Crystal, Symmetry, Method, Remark, E_form [eV/atom]
NbRh3Al2, P4/mmm, LAK, doubtful: it includes the strain energy of another functional's geometry, -0.9